First-principles data

| Crystal | Symmetry | Method | Single-crystal elastic constant C44 [GPa] | Poisson's ratio ν_H in the Hill approximation | Longitudinal sound velocity v_l (polycrystalline) [km/s] | Transverse acoustic velocity v_T in polycrystalline form [km/s] | Debye temperature from elastic constants [K] |
|---|---|---|---|---|---|---|---|
| rhombohedral CoPtNi3 | #160 | PET-OMat-S (machine-learned potential) | 77.75 | 0.301 | 5.338 | 2.849 | 413.2 |